RPBE//rev-vdW-DF2 run on reaction Al(N(CH3)2)I2* → AlI2* + N(CH3)2* on Al/Cu-terminated η2-CuAl(001) (axes b < c < a) (remark: this method puts whole depositions too far uphill) finished: reaction energy at infinite separation of the adsorbed species = 0.45 eV
r2SCAN+rVV10//rev-vdW-DF2 run on loss of one H atom from adsorbed RhH(CO)4 to the Rh(111) surface, leaving Rh(CO)4* and H*, at a CO precoverage of 6.0 per nm², surface cell area 1.01 nm² (remark: this method puts whole depositions too far uphill; a ligand is bound by another atom than usual; an adsorbed state may be short-lived; it may split as it lands; the layer rearranges into a higher form than its reference, and a lower one may exist; the slab's lower magnetic state isn't used) finished: reaction energy at infinite separation of the adsorbed species = -0.82 eV
HSE06-D3(BJ)//r2SCAN+rVV10 run on clean MgO(100), etch step PF3(g) → F (on 2 Mg) + PF2 (on 2 Mg and 1 O), with the surface's Mg-O parted (PF3 breaking its P-F bond), 1.41 nm² surface cell (remark: not checked against measurements; the product is barely a minimum) finished: energy of reaction (infinitely separated reactants to product) = -0.35 eV
RPBE//rev-vdW-DF2 run on reaction BBr* + H* → HBr* + B* on W(110) (remark: not checked against measurements) finished: reaction energy at infinite separation of the adsorbed species = 1.82 eV
RPBE//rev-vdW-DF2 run on the reaction HfHF* → HfH* + F* on Hf/N-terminated HfN(100) (remark: this method puts whole depositions too far uphill) finished: reaction energy at infinite separation of the adsorbed species = 0.69 eV
RPBE//rev-vdW-DF2 run on HCOOH* + Br* → HCOO* + HBr* over Mo(321) at an Br precoverage of 6.3 per nm², surface cell area 1.11 nm² (remark: not checked against measurements) finished: reaction energy at infinite separation of the adsorbed species = 0.35 eV
r2SCAN+rVV10 run on Si0.5Ge0.5(100)-(2×1), with one F on each dimer atom, etch step F(g) → F (on its neighbour Ge), with none of the surface's bonds parted (the first reaction of F• near the Ge-Ge back bond of (*Ge)(*Si)GeF2; once the site has reacted with 1 F2), near the site: one Ge atom starts bonded to Si at 2.37, Ge at 2.43, Ge at 2.44, Ge at 2.45 Å, 1.22 nm² cell (remark: not checked against measurements; its electronic state is in doubt; one random arrangement of the alloy) finished: product energy with respect to the separated reactants = -2.72 eV
rev-vdW-DF2//r2SCAN+rVV10 run on hydroxylated monoclinic HfO2(-111), with 2.3 terminal OH and 2.3 bridging OH per nm², reaction Co(CO)3(NO) → Co(CO)2(NO)* + CO (neutral ligand's displacement), 1.31 nm² cell (remark: not checked against measurements) finished: reaction energy with both reactants and products at infinite separation = 0.51 eV, reaction energy to the adsorbed product state, referenced to the separated reactants, before desorption = 0.27 eV, ΔE_des of the gaseous product = 0.24 eV